First-principles data

We ran PBEsol on PbNbS2 (P-6m2) and found that its net spin moment is 0.00 μB per atom.
We ran r2SCAN on LaVMnB6 (Imm2) and found that its net spin moment is 0.29 μB per atom.
When RbNa2 (Imma) is calculated with PBEsol, the net spin moment is 0.00 μB per atom.
We ran HSE06 on dicalcium silicide (Fm-3m) and found that its net spin moment is 0.00 μB per atom.